Calculated properties

Calculations on Ga substituting for Si at the Er3Si5(0001)/Si(111) interface (1.3×10¹⁴ per cm²) with r²SCAN (remark: a nearly equal site gives another shift; an idealized interface; this method failed its lab check) yield an electron barrier of 0.31 eV and a hole barrier of 0.47 eV.